Computed values

We ran r2SCAN with semicore states on an O atom (bonded to 1 In and 2 Ga at 1.81 to 2.14 Å) in a-InGaZnO$_{4}$ at a low density of 4.75 g/cm³ (undefected host, quenched structure no. 3) (remark: such values missed their lab check; a learned potential made the glass) and found that its C_Q(¹⁷O) is 5.30 MHz.

When the gas-phase ion-pair formation e⁻ + HCOCl → CHCl⁺ + O⁻ + e⁻ is calculated with CCSD(T)//ωB97X-D3(BJ) (remark: not checked against measurements), the minimum energy thermochemically required for the reaction at 0 K is 15.44 eV.

When the band of the Hf-O stretch of OH bonded to Hf (one mode per cell) at the reacting site before the step O-H* + WF6 → O-WF5* + HF on hydroxylated monoclinic HfO2(-111), with 2.3 terminal OH and 2.3 bridging OH per nm² (1.3 nm² cell) is calculated with r2SCAN+rVV10 (remark: such values missed their lab check in r2SCAN+rVV10; less sure, as it couples to atoms that were held), the band position (harmonic approximation) is 540 cm⁻¹.

We ran HSE06 (relaxed in HSE06) on N_O in a-Ga$_{2}$O$_{3}$ (O site, first coordination shell in the undefected structure: 3 Ga at 1.82, 1.87, 2.16 Å) (remark: a learned potential made the glass; not checked against measurements, and a related check on crystals missed; one site in one model) and found that its donor ionization energy (+1/0) is 1.54 eV, its (0/−1) CTL below the CBM is 1.82 eV, its (+1/−1) CTL above the VBM is 1.83 eV, its (+1/0) CTL above the VBM is 1.97 eV and its acceptor ionization energy (0/−1) is 1.69 eV.

When the reaction Hf(NMe2)4 → C8H23HfN4* + H* (by C-H scission; Hf(NMe2)4 = tetrakis(dimethylamido)hafnium) at a full inhibitor layer of 3-hexyne (bound by hexyne → C6H9* + ½ H2; 2.7 per nm²) on bare Cu(111) slab (1.48 nm² supercell) is calculated with rev-vdW-DF2//r2SCAN+rVV10 (remark: not checked against measurements; an unconfirmed saddle; the inhibitors move aside, over an unknown barrier), the transition-state energy relative to the separated reactants is 0.96 eV and the reaction barrier from the adsorbed state is 1.51 eV.

We ran B2GP-PLYP-D3(BJ)//ωB97X-D3(BJ) on Br⁺ fragment ion production via e⁻ + AlF$_{2}$Br → AlF$_{2}$ + Br⁺ + 2e⁻ in the gas phase (remark: not checked against measurements) and found that its minimum energy thermochemically required for the reaction at 0 K is 15.89 eV.

We ran rev-vdW-DF2 on the band of the rock of SiH2 bonded to Cl and Si (mixed with the motion of the slab's own bonds; Si-Cl stretch of Cl bonded to Si; one mode per cell) at the reacting site after the step SiH2Cl2(g) → SiH2Cl* + Cl* (at two bonded surface atoms (bare Si and bare Si)) on otherwise H-passivated (110) surface of Si (cell area 1.3 nm²) (remark: not checked against measurements; the product may have lower forms) and found that its out-of-plane IR intensity per cell is 1.0 km/mol.

We ran HSE06 on C$_\text{i}$ in alpha-quartz silica (P3$_{2}$21, #154) (total spin moment of 0 μB in the 0 charge state and 1 μB in the -1 charge state) and found that its acceptor ionization energy (0/−1) is 5.67 eV and its (0/−1) CTL below the CBM is 2.15 eV.

We ran ωB97M-V//r2SCAN+rVV10 on BF$_{3}$ adsorbed on an amorphous Si$_{3}$N$_{4}$ surface carrying 4.3 NH$_{2}$ and 4.3 NH groups per nm² (molecular adsorption, coverage 0.86 nm⁻²) (remark: not checked against measurements; one small patch, and a learned potential made the glass; the surface is metastable, as it has a lower form) and found that its electronic adsorption energy ΔE$_{ads}$, exothermic negative is -1.62 eV.

We ran LAK on O on N's site in a stack of amorphous Al2O3 between TiN(001) electrodes with 5.2 more O per nm² (in the electrode's outer plane at interface 1, at a site bonded to 5 Ti, 8.6×10¹³ per cm²) (remark: one site in one model) and found that its Bader charge of the O atom is -1.40 e.

When AlHI$_{2}$* → AlHI* + I* on Mo(110) is calculated with RPBE//rev-vdW-DF2 (remark: this method puts whole depositions too far uphill; a bond is so stretched that an adsorbate may be little more than its pieces; an adsorbate has partly split), the reaction energy with each species adsorbed separately is -0.14 eV.

We ran DD-PBE0 on HSE06 geometries on F on O's site in HfZrO4 (Pc) (polar orthorhombic phase, Hf and Zr in alternate (001) planes, charge 0, spin 1/2, on the O site with 1 Hf and 2 Zr at a mean 2.11 Å, about C1 symmetry, nucleus: Zr with 6 O at 2.11 to 2.39 Å and 1 F at 2.20 Å, with the most spin) (remark: hardly checked against measurements for such a metal; the orbital term is left out, and may be large; the isotropic part lacks core polarization) and found that its axial hyperfine parameter b of ⁹¹Zr (defined by A∥ = a + 2b) is -13.2 MHz.

When the reaction Ru(chd)(CO)3* → Ru(chd)(CO)2* + CO* on Ru(0001) (chd: 1,3-cyclohexadiene) is calculated with optB88-vdW//rev-vdW-DF2 (remark: this method puts whole depositions too far uphill), the reaction energy with each species adsorbed separately is -0.64 eV.

When the reaction Ni(dmap)2* → Ni(CH3N(CH3)CH2C(CH3)O)(dmap)* + H* on Al/Ni-terminated NiAl(110) (dmap: 1-dimethylamino-2-propoxide) is calculated with optB88-vdW//rev-vdW-DF2 (remark: this method puts whole depositions too far uphill), the reaction energy with each species adsorbed separately is -0.40 eV.

We ran harmonic transition-state theory on optB88-vdW//rev-vdW-DF2 on WO$_{2}$F$_{2}$* → WOF$_{2}$* + O* on the Si-terminated tetragonal WSi$_{2}$(112) surface (remark: the same calculation in rev-vdW-DF2 missed its lab check on barriers) and found that its log10 of the forward rate constant in s⁻¹ at 200 °C is 0.3, its log10 of the forward rate constant in s⁻¹ at 300 °C is 2.4, its log10 of the forward rate constant in s⁻¹ at 400 °C is 3.9 and its log₁₀ of the surface reaction probability per collision from the gas phase at 300 °C is 0.0.

When the reaction cyclo[C(CH2CH3)CH2CH2CHCH]* → EtCpH* + H* on Ni/Si-terminated NiSi(111) (EtCpH: 1-ethylcyclopentadiene) is calculated with harmonic transition-state theory on RPBE//rev-vdW-DF2, the log10 of the forward rate constant in s⁻¹ at 200 °C is -0.7, the log10 of the forward rate constant in s⁻¹ at 300 °C is 1.7, the log10 of the forward rate constant in s⁻¹ at 400 °C is 3.4 and the log₁₀(k_−1/s⁻¹), reverse step, per site with θ = 1 for each reacting adsorbate, T = 300 °C is 2.9.

We ran r2SCAN (VASP) on selenium replacing nitrogen at the intrinsic stacking fault on the (111) plane in aluminum nitride (F-43m, #216) (q = +1) (remark: not checked against measurements; uncertain by about 0.02 eV from the potential step across the fault) and found that its dopant segregation energy at the site closest to the fault plane, taken from the side of the polar fault with the lower dopant energy, negative values meaning segregation is favored is 0.548 eV and its minimum segregation energy over sites near the planar fault, for the side of the polar fault on which the defect has the lower energy, negative if bound to the fault is -0.123 eV.

When CH$_{3}$N(a) → CH$_{2}$N(a) + H(a) on CoSi(100)-Co/Si is calculated with optB88-vdW//rev-vdW-DF2 (remark: the same calculation in rev-vdW-DF2 missed its lab check), the activation barrier relative to the adsorbed reactant is 0.75 eV.

When the saddle point for the gas-phase In(CH$_{3}$)$_{3}$ + HI → In(CH$_{3}$)$_{2}$I + CH$_{4}$ protonolysis reaction (singlet-state reaction) is calculated with ωB97X-D3(BJ), the length of the breaking In–C bond is 2.27 Å, the bond order (Mayer) of the In–C bond undergoing cleavage is 0.76, the length of the breaking H–I bond is 1.75 Å, the bond order (Mayer) of the H–I bond undergoing cleavage is 0.68, the length of the developing indium–iodine bond is 3.06 Å and the forming-bond In-I Mayer BO is 0.33.

When a single Rh adatom at a B-type step on Rh(111) with Mn in every other edge site is calculated with transition-state theory on r2SCAN+rVV10 with PBEsol's prefactor (remark: this method missed its lab check on barriers; the adatom is metastable, as it's lower once it enters or rearranges the surface; the added element's arrangement is assumed; the prefactor is assumed, and may be tenfold off; only a scale, as the barrier is under 3 kT), the exchange rate per path for step descent at 25 °C is 4.7e+11 s⁻¹, the exchange rate per path for step descent at 100 °C is 6.5e+11 s⁻¹, the exchange rate per path for step descent at 250 °C is 9.2e+11 s⁻¹ and the exchange rate per path for step descent at 400 °C is 1.1e+12 s⁻¹.

We ran HSE06 ΔSCF on r2SCAN+rVV10 geometries on a C atom (in C4H12N2Ti; bonded to 3 H and N; one of 4 alike) of the adsorbed product of the step O-H* + O-Ti(NMe2)3* → (O)2Ti(NMe2)2* + HNMe2 (earlier: Ti(NMe2)4 binds at O-H and loses NMe2 as HNMe2) on hydroxylated anatase TiO2(001), with 4.7 terminal OH per nm² (coverage 0.78 per nm²) (remark: not checked against measurements; the real surface's full reconstruction is left out; the product may have lower forms) and found that its ΔBE(C 1s) vs. C bonded to 3 H and N in Ti(NMe2)4(g) is 0.12 eV.

When PH3 adsorbed on Si-terminated CoSi2(111) is calculated with detailed balance with unit sticking on rev-vdW-DF2 (remark: this method missed its lab check on binding energies), the log10 of the thermal desorption rate constant k$_{des}$ in s⁻¹ at 200 °C is 4.3, the log10 of the thermal desorption rate constant k$_{des}$ in s⁻¹ at 300 °C is 6.4 and the log10 of the thermal desorption rate constant k$_{des}$ in s⁻¹ at 400 °C is 7.8.

When the gas-phase dissociation Sc(OMe)2 → Sc(OMe) + OCH3 is calculated with r2SCAN-D4//ωB97X-D3(BJ) (remark: not checked against measurements), the BDE(0 K) is 4.63 eV.

When a 4-layer stack of WSe2 in AbA BcB CaC AcA stacking (sites lettered from the bottom, anions in capitals) is calculated with r2SCAN+rVV10, the in-plane lattice constant held at the single-layer value is 3.303 Å.